the Si2Te3(100) surface (C2/c) was studied in DFT (r2SCAN), where its specific surface energy equals 0.04 J m-2.